DFT results

When Cd2Zn3Te5 [R3m] is calculated with DFT-PBEsol, the mean electron mass is 0.07 electron masses.

When Nb4C3Si MAX phase (-3% [0001] uniaxial strain) is calculated with DFT-PBEsol, the volume is 12.2 Å³ per atom.

We ran DFT-PBE on InGaAl4N6 [P3m1] and found that its lattice constant a is 3.209 Å, its lattice constant c is 15.70 Å, its density is 4.467 g/cm³ and its mean distance to the nearest neighbour is 1.926 Å.

We ran PBE+D3 on Ag2AuCl3 [P-3m1] and found that its volume is 21.1 Å³ per atom.

When Ga2TeSe [R3m] is calculated with PBE+D3(BJ), the energy of formation is -0.42 eV per atom.

When ReO3-type WO3 (+2.4% (001) biaxial strain) is calculated with DFT (LDA) (remark: without LO-TO splitting), the top optical phonon is 588 cm⁻¹.

When Re2SSe2Te [P3m1] is calculated with rSCAN (remark: doubtful: it includes the strain energy of another functional's geometry), the energy of formation is -0.08 eV per atom.

When HfRu2N3 [P-3m1] is calculated with PET-MAD-S 1.6 (machine-learned potential), the energy of formation is -0.36 eV per atom.